{"compound": "Al2O3", "space_group": "R-3c", "system": "corundum-type structure, in biaxial tension in (10-10), equal strains in the plane, free along its normal", "method": "DFT (PBEsol)", "remark": "past the first instability in r2SCAN", "true stress averaged over the two in-plane directions at ε_biax = 11.5% [GPa]": 23.5, "true stress averaged over the two in-plane directions at ε_biax = 12% [GPa]": 14.7}
{"compound": "silicon(IV) oxide", "space_group": "P3121, No. 152", "system": "α-quartz prototype, biaxial tensile loading, εxx = εyy, σzz = 0, z ⊥ (0001)", "method": "RPBE", "true stress averaged over the two in-plane directions at ε_biax = 8% [GPa]": 10.5, "true stress averaged over the two in-plane directions at ε_biax = 10% [GPa]": 13.3, "true stress averaged over the two in-plane directions at ε_biax = 12% [GPa]": 16.1, "true stress averaged over the two in-plane directions at ε_biax = 14% [GPa]": 18.9, "true stress averaged over the two in-plane directions at ε_biax = 16% [GPa]": 21.6, "true stress averaged over the two in-plane directions at ε_biax = 18% [GPa]": 24.4}
{"compound": "Ge", "space_group": "Fd-3m", "system": "in biaxial tension in (110), equal strains in the plane, free along its normal", "method": "DFT (r2SCAN)", "true stress averaged over the two in-plane directions at ε_biax = 12% [GPa]": 11.6, "true stress averaged over the two in-plane directions at ε_biax = 14% [GPa]": 12.2, "true stress averaged over the two in-plane directions at ε_biax = 16% [GPa]": 12.3, "true stress averaged over the two in-plane directions at ε_biax = 18% [GPa]": 12.2}
{"compound": "HfO2", "space_group": "P21/c", "system": "baddeleyite structure, axes a < b < c, β = 100°, in biaxial tension in (010), equal strains in the plane, free along its normal", "method": "DFT (PBEsol)", "true stress averaged over the two in-plane directions at ε_biax = 0.8% [GPa]": 2.17, "true stress averaged over the two in-plane directions at ε_biax = 2% [GPa]": 5.78, "true stress averaged over the two in-plane directions at ε_biax = 3% [GPa]": 8.96, "true stress averaged over the two in-plane directions at ε_biax = 4% [GPa]": 12.0}
{"compound": "elemental tantalum", "space_group": "Im-3m, No. 229", "system": "biaxial tension, εxx = εyy, σzz = 0, z ⊥ (111)", "method": "DFT (PBEsol)", "remark": "past the first instability in r2SCAN", "true stress averaged over the two in-plane directions at ε_biax = 8% [GPa]": 17.6, "true stress averaged over the two in-plane directions at ε_biax = 10% [GPa]": 21.7, "true stress averaged over the two in-plane directions at ε_biax = 12% [GPa]": 25.4, "true stress averaged over the two in-plane directions at ε_biax = 14% [GPa]": 28.7, "true stress averaged over the two in-plane directions at ε_biax = 16% [GPa]": 31.4, "true stress averaged over the two in-plane directions at ε_biax = 18% [GPa]": 33.4}
{"compound": "wolfram", "space_group": "Im-3m, No. 229", "system": "biaxial tension, εxx = εyy, σzz = 0, z ⊥ (100)", "method": "RPBE", "true stress averaged over the two in-plane directions at ε_biax = 9% [GPa]": 31.0, "true stress averaged over the two in-plane directions at ε_biax = 9.5% [GPa]": 30.2, "true stress averaged over the two in-plane directions at ε_biax = 10% [GPa]": 27.3}
{"compound": "Rh", "space_group": "Fm-3m", "system": "in biaxial tension in (111), equal strains in the plane, free along its normal", "method": "RPBE", "true stress averaged over the two in-plane directions at ε_biax = 0.8% [GPa]": 4.03, "true stress averaged over the two in-plane directions at ε_biax = 2% [GPa]": 9.33, "true stress averaged over the two in-plane directions at ε_biax = 4% [GPa]": 16.5, "true stress averaged over the two in-plane directions at ε_biax = 6% [GPa]": 21.6, "true stress averaged over the two in-plane directions at ε_biax = 8% [GPa]": 25.2}
{"compound": "aluminium", "space_group": "Fm-3m, No. 225", "system": "biaxial tension, εxx = εyy, σzz = 0, z ⊥ (100)", "method": "DFT (PBEsol)", "true stress averaged over the two in-plane directions at ε_biax = 0.8% [GPa]": 0.86, "true stress averaged over the two in-plane directions at ε_biax = 2% [GPa]": 2.02, "true stress averaged over the two in-plane directions at ε_biax = 4% [GPa]": 3.63, "true stress averaged over the two in-plane directions at ε_biax = 6% [GPa]": 5.06, "true stress averaged over the two in-plane directions at ε_biax = 8% [GPa]": 6.23, "true stress averaged over the two in-plane directions at ε_biax = 9% [GPa]": 6.37}